Calculated properties

Ba2PbSrO4 (Cmmm) / MACE-MPA-0 (machine-learned potential) (remark: doubtful: the cell and its end members may not have kept one structure) / enthalpy of mixing ΔH_mix from the Cmmm end members Ba3SrO4 and Pb3SrO4: -3.323 meV/atom